| crystal | space group | system | theory | result |
|---|---|---|---|---|
| YMg3Ca2(110) surface | P4/mmm, tetragonal | t_film = 8.1 Å | DFT-HSE06 | DOS within ~0.2 eV of E_F 0.910 states/eV per atom |
| SrSiV2O8 | P-3, trigonal | - | DFT-HSE06 | V/N 13.4 Å^3/atom |